Computed values

Compound & Symmetry & System & experiment & Theory & Result \\
\hline
LiOsO3 & R-3c, rhombohedral & - & a = 5.07, c = 13.224 Å (centrosymmetric R-3c, 300 K, neutron diffraction) & PBEsol & lattice constant a 5.112 Å; lattice constant c 13.02 Å; density 8.291 g/cm³; mean distance to the nearest neighbour 1.911 Å; mean distance from Os to its 6 nearest neighbours 1.945 Å \\
w-BN & - & O_N defect, 1/18 substitution & - & PBE & lattice constant a 2.561 Å; lattice constant c 4.231 Å; mean distance from the doped site to its 4 nearest neighbours 1.679 Å; change in volume per atom 0.706 % \\
SnSSe & P3m1 & Bi substituting for Sn (next to 6 S), 1 in 8 & - & PBE+D3(BJ) & lattice constant a 3.781 Å; lattice constant c 11.72 Å; mean distance from the doped site to its 6 nearest neighbours 2.740 Å; change in volume per atom 0.711 % \\
ordered Ga0.4Al0.6P0.6As0.4 & Imm2, orthorhombic & - & - & PBE & lattice constant a 3.959 Å; lattice constant b 19.78 Å; lattice constant c 5.594 Å; density 3.511 g/cm³; mean distance to the nearest neighbour 2.402 Å; shortest distance between two atoms 2.387 Å \\
CoNiAl2 & C2/m, monoclinic & at a (001) biaxial strain of +0.5% & - & PBEsol & lattice constant a 5.731 Å; lattice constant b 11.54 Å; lattice constant c 2.796 Å \\
NaLiGaH2 & I4mm, tetragonal & - & - & PBE & lattice constant a 3.012 Å; lattice constant c 14.36 Å; density 2.592 g/cm³; mean distance to the nearest neighbour 1.896 Å; shortest distance between two atoms 1.794 Å \\
rhombohedral LiNbO3 & R3c, rhombohedral & Ta_Nb defect, 1/8 substitution & - & PBEsol & lattice constant a 5.134 Å; lattice constant c 13.81 Å; mean distance from the doped site to its 6 nearest neighbours 1.995 Å; change in volume per atom 0.017 % \\
MoVS4 & P-6m2 & Fe substituting for V, 1 in 4 & - & PBE+D3(BJ) & lattice constant a 3.122 Å; lattice constant c 11.82 Å; mean distance from the doped site to its 6 nearest neighbours 2.282 Å; change in volume per atom -1.324 % \\